DFT results

| compound | symmetry | system | functional | remark | net magnetization [μB per atom] |
|---|---|---|---|---|---|
| WV4C5 | P-6m2 | on the lattice of WMo4C5 | DFT (PBEsol) | - | 0.23 |
| GaAlMnTi | I4/mmm, No. 139 | - | LDA (VWN) | - | 0.58 |
| SbFeO<sub>3</sub> | Pm, No. 6 | - | HSEsol | not the ground state | 1.00 |
| SrRuTeO6 | P312 | - | HSE06 hybrid DFT | - | 0.22 |